Calculated properties

According to r2SCAN+rVV10, a (11-20)-oriented surface of NbZr3N4 [R-3m, no. 166] (thickness t = 4.8 Å) has a WF of 3.31 eV. According to PBEsol, a (11-20) thin film of RbTeF6 (~8 Å thick, indexed on the ordered crystal's axes, outermost F replaced by Cl) (remark: doubtful: the average over energy may be far from the value at the Fermi level itself, and can even change the other way) has an electronic DOS in a window of about ±0.2 eV centered on the Fermi energy of 0.680 states/eV per atom. At the HSE06 level, a (1 1 0)-oriented surface of Ag5Zr [P4/mmm, no. 123] (thickness t = 4.1 Å) (remark: doubtful) shows an electronic DOS in a window of about ±0.2 eV centered on the Fermi energy of 0.650 states/eV per atom. At the MS0 level, a (1 1 0)-oriented surface of IrGe [Pnma, no. 62] (thickness t = 9.0 Å) shows a WF of 4.74 eV.